Calculated properties

HSE06 on r2SCAN geometries gives an O atom (bonded to 1 In, 1 Ga and 2 Zn at 1.92 to 2.20 Å) in In-Ga-Zn oxide (amorphous, 1:1:2 metal atomic ratio) (melt-quench model no. 2, without defects) (remark: such values missed their lab check; a learned potential made the glass) a quadrupole coupling C_Q of ¹⁷O of 2.30 MHz.

LAK on r2SCAN geometries gives an O atom (bonded to 2 In, 1 Ga and 1 Zn at 1.88 to 2.33 Å) in In-Ga-Zn oxide (amorphous, 4:1:1 metal atomic ratio) (melt-quench model no. 1, without defects) (remark: such values missed their lab check; a learned potential made the glass) a quadrupole coupling C_Q of ¹⁷O of 3.69 MHz.

DFT-r2SCAN gives an O atom (bonded to 1 In and 3 Zn; 3.32 Å from the defect) at an O vacancy (charge +2; the missing O was bonded to 1 In and 3 Zn; nearest metals In at 2.1 Å, Zn at 2.3 Å, Zn at 2.7 Å, Zn at 3.1 Å and Zn at 3.2 Å) in amorphous oxide of In and Zn in the atomic ratio 1:3 (remark: such values missed their lab check; a learned potential made the glass) a quadrupole coupling C_Q of ¹⁷O of 2.28 MHz and a field-gradient asymmetry η of 0.78.

LAK on r2SCAN geometries predicts that an O atom (bonded to 1 In, 1 Ga and 1 Zn at 1.77 to 2.13 Å) in In-Ga-Zn oxide (amorphous, 1:3:2 metal atomic ratio) (melt-quench model no. 5, without defects) (remark: such values missed their lab check; a learned potential made the glass) has a quadrupole coupling C_Q of ¹⁷O of 3.85 MHz.

LAK on r2SCAN geometries gives an O atom (bonded to 1 Ga and 3 Zn; 2.64 Å from the defect) at an O vacancy holding one H (charge +1; as H on metal; the missing O was bonded to 2 In and 2 Zn; nearest metals Zn at 1.8 Å, Zn at 1.9 Å, In at 2.2 Å, In at 2.6 Å and Ga at 3.4 Å) in In-Ga-Zn oxide (amorphous, 2:1:2 metal atomic ratio) (remark: such values missed their lab check; a learned potential made the glass; the sign means little, as η is near 1) a quadrupole coupling C_Q of ¹⁷O of 2.07 MHz.

LAK on r2SCAN geometries gives an O atom (bonded to 1 In and 3 Zn; 3.62 Å from the defect) at an O vacancy (charge 0; the missing O was bonded to 1 Ga and 3 Zn; nearest metals Zn at 1.5 Å, Ga at 1.6 Å, Zn at 2.2 Å, Zn at 2.6 Å and Zn at 2.8 Å) in In-Ga-Zn oxide (amorphous, 1:1:4 metal atomic ratio) (remark: such values missed their lab check; a learned potential made the glass; includes a lasting rearrangement of the glass) a quadrupole coupling C_Q of ¹⁷O of -1.80 MHz.

DFT-r2SCAN predicts that an O atom (bonded to 1 In, 1 Ga and 1 Zn; 2.87 Å from the defect) at an O vacancy holding one H (charge +1; as H on metal; the missing O was bonded to 1 In, 2 Ga and 1 Zn; nearest metals Zn at 2.0 Å, Ga at 2.2 Å, In at 2.3 Å, Zn at 3.3 Å and Ga at 3.4 Å) in non-crystalline InGaZnO$_{4}$ (remark: such values missed their lab check; a learned potential made the glass; includes a lasting rearrangement of the glass) has a quadrupole coupling C_Q of ¹⁷O of 5.47 MHz and a field-gradient asymmetry η of 0.15.

HSE06 on r2SCAN geometries predicts that an O atom (bonded to 4 In at 2.12 to 2.30 Å) in non-crystalline In$_{2}$O$_{3}$ (melt-quench model no. 3, without defects) (remark: such values missed their lab check; a learned potential made the glass) has a quadrupole coupling C_Q of ¹⁷O of -1.88 MHz.

LAK on r2SCAN geometries gives an O atom (bonded to 1 In, 1 Ga and 2 Zn at 1.85 to 2.28 Å) in In-Ga-Zn oxide (amorphous, 4:2:3 metal atomic ratio) (melt-quench model no. 5, without defects) (remark: such values missed their lab check; a learned potential made the glass) a quadrupole coupling C_Q of ¹⁷O of 2.64 MHz.

HSE06 on r2SCAN geometries predicts that an O atom (bonded to 4 In at 2.10 to 2.18 Å) in amorphous In-Zn oxide (In:Zn = 1:1) (defect-free, quenched sample 2) (remark: such values missed their lab check; a learned potential made the glass; the sign means little, as η is near 1) has a quadrupole coupling C_Q of ¹⁷O of 1.55 MHz.

HSE06 on r2SCAN geometries predicts that an O atom (bonded to 3 Ga; 3.83 Å from the defect) at an O vacancy (charge +2; the missing O was bonded to 3 Ga; nearest metals Ga at 2.6 Å, Ga at 2.8 Å, Ga at 2.8 Å, Ga at 3.0 Å and Ga at 3.2 Å) in non-crystalline Ga$_{2}$O$_{3}$ (remark: such values missed their lab check; a learned potential made the glass) has a quadrupole coupling C_Q of ¹⁷O of 5.66 MHz.

DFT-r2SCAN predicts that an O atom (bonded to 4 In at 2.12 to 2.41 Å) in In-Ga-Zn oxide (amorphous, 3:1:1 metal atomic ratio) (melt-quench model no. 2, without defects) (remark: such values missed their lab check; a learned potential made the glass) has a quadrupole coupling C_Q of ¹⁷O of 3.24 MHz and a field-gradient asymmetry η of 0.36.

HSE06 on r2SCAN geometries predicts that an O atom (bonded to 2 In and 1 Zn at 1.93 to 2.15 Å) in In-Ga-Zn oxide (amorphous, 10:1:1 metal atomic ratio) (melt-quench model no. 3, without defects) (remark: such values missed their lab check; a learned potential made the glass) has a quadrupole coupling C_Q of ¹⁷O of 3.61 MHz.

LAK on r2SCAN geometries gives an O atom (bonded to 1 Ga and 2 Zn; 3.63 Å from the defect) at an O vacancy holding two H (charge 0; as two H on metals; the missing O was bonded to 1 Ga and 3 Zn; nearest metals Zn at 1.6 Å, Ga at 1.9 Å, Zn at 1.9 Å, Zn at 3.0 Å and Zn at 3.2 Å) in amorphous oxide of Ga and Zn in the atomic ratio 1:2 (remark: such values missed their lab check; a learned potential made the glass) a quadrupole coupling C_Q of ¹⁷O of 3.53 MHz.

DFT-r2SCAN gives an O atom (bonded to 1 In, 1 Ga and 2 Zn; 3.02 Å from the defect) at an O vacancy holding one H (charge +1; as H on metal; the missing O was bonded to 1 Ga and 2 Zn; nearest metals Ga at 1.8 Å, Zn at 2.0 Å, Zn at 2.3 Å, Zn at 2.9 Å and Zn at 3.2 Å) in amorphous In-Ga-Zn oxide (In:Ga:Zn = 5:1:3) (remark: such values missed their lab check; a learned potential made the glass) a quadrupole coupling C_Q of ¹⁷O of -1.82 MHz and a field-gradient asymmetry η of 0.62.

DFT-r2SCAN predicts that an O atom (bonded to 2 In, 1 Ga and 1 Zn; 3.19 Å from the defect) at an O vacancy holding one H (charge +1; as H on metal; the missing O was bonded to 1 In and 2 Ga; nearest metals Ga at 2.0 Å, In at 2.0 Å, Ga at 2.4 Å, Ga at 3.5 Å and Zn at 3.5 Å) in In-Ga-Zn oxide (amorphous, 2:3:1 metal atomic ratio) (remark: such values missed their lab check; a learned potential made the glass) has a quadrupole coupling C_Q of ¹⁷O of -2.88 MHz and a field-gradient asymmetry η of 0.36.